- InCuZr (#63): DFT (r2SCAN) imaginary part of the dielectric constant due to interband transitions at 0.5 eV 32, imaginary part of the dielectric constant due to interband transitions at 0.75 eV 25, imaginary part of the dielectric constant due to interband transitions at 1 eV 25, imaginary part of the dielectric constant due to interband transitions at 1.25 eV 24, imaginary part of the dielectric constant due to interband transitions at 1.5 eV 23, imaginary part of the dielectric constant due to interband transitions at 2 eV 20
- Pt7Sm3Sb4 (#12): DFT (r2SCAN) imaginary part of the dielectric constant due to interband transitions at 0.5 eV 44, imaginary part of the dielectric constant due to interband transitions at 0.75 eV 33, imaginary part of the dielectric constant due to interband transitions at 1 eV 24, imaginary part of the dielectric constant due to interband transitions at 1.25 eV 20, imaginary part of the dielectric constant due to interband transitions at 1.5 eV 20, imaginary part of the dielectric constant due to interband transitions at 2 eV 19
- Al2Mn (#63): DFT (r2SCAN) imaginary part of the dielectric constant due to interband transitions at 3 eV 18, imaginary part of the dielectric constant due to interband transitions at 5 eV 13
- PtFeV2 (#123): DFT (r2SCAN) imaginary part of the dielectric constant due to interband transitions at 3 eV 24, imaginary part of the dielectric constant due to interband transitions at 5 eV 9.7
- Nb2Ta5Ti (#139): DFT (r2SCAN) imaginary part of the dielectric constant due to interband transitions at 0.5 eV 73, imaginary part of the dielectric constant due to interband transitions at 0.75 eV 23, imaginary part of the dielectric constant due to interband transitions at 1 eV 16, imaginary part of the dielectric constant due to interband transitions at 1.25 eV 13, imaginary part of the dielectric constant due to interband transitions at 1.5 eV 10, imaginary part of the dielectric constant due to interband transitions at 2 eV 7.7
- SnLa2Se (#63): r2SCAN+rVV10 imaginary part of the dielectric constant due to interband transitions at 3 eV 7.2, imaginary part of the dielectric constant due to interband transitions at 5 eV 8.4
- Zr5Ge2 (#15): DFT (r2SCAN) imaginary part of the dielectric constant due to interband transitions at 3 eV 14, imaginary part of the dielectric constant due to interband transitions at 5 eV 10
- Ti2Ge3Si (#51): DFT (r2SCAN) imaginary part of the dielectric constant due to interband transitions at 0.5 eV 43, imaginary part of the dielectric constant due to interband transitions at 0.75 eV 32, imaginary part of the dielectric constant due to interband transitions at 1 eV 25, imaginary part of the dielectric constant due to interband transitions at 1.25 eV 25, imaginary part of the dielectric constant due to interband transitions at 1.5 eV 24, imaginary part of the dielectric constant due to interband transitions at 2 eV 26
- La2AgIn8 (P4/mmm): DFT (r2SCAN) imaginary part of the dielectric constant due to interband transitions at 0.5 eV 106, imaginary part of the dielectric constant due to interband transitions at 0.75 eV 55, imaginary part of the dielectric constant due to interband transitions at 1 eV 42, imaginary part of the dielectric constant due to interband transitions at 1.25 eV 38, imaginary part of the dielectric constant due to interband transitions at 1.5 eV 35, imaginary part of the dielectric constant due to interband transitions at 2 eV 22
- BiCu3Pd4 (#123): DFT (r2SCAN) imaginary part of the dielectric constant due to interband transitions at 3 eV 11, imaginary part of the dielectric constant due to interband transitions at 5 eV 6.1
- V2NiGe (P4/mmm): DFT (r2SCAN) imaginary part of the dielectric constant due to interband transitions at 3 eV 16, imaginary part of the dielectric constant due to interband transitions at 5 eV 11
- Nb3ScMg2N6 (#12): DFT (r2SCAN) imaginary part of the dielectric constant due to interband transitions at 0.5 eV 19, imaginary part of the dielectric constant due to interband transitions at 0.75 eV 10, imaginary part of the dielectric constant due to interband transitions at 1 eV 17, imaginary part of the dielectric constant due to interband transitions at 1.25 eV 16, imaginary part of the dielectric constant due to interband transitions at 1.5 eV 7.2, imaginary part of the dielectric constant due to interband transitions at 2 eV 2.5